Simulation summary

Task: estimate the rev-vdW-DF2 result for the reaction MoF6(g) + 2 NH3(g) → Mo(s) + N2(g) + 6 HF(g) (remark: this method missed its lab check, putting depositions too far uphill).
Answer: E_elec(products) − E_elec(reactants) 3.12 eV, ΔG_rxn (200 °C, each gas at 1 bar) 0.22 eV, ΔG_rxn (300 °C, each gas at 1 bar) -0.34 eV and ΔG_rxn (400 °C, each gas at 1 bar) -0.89 eV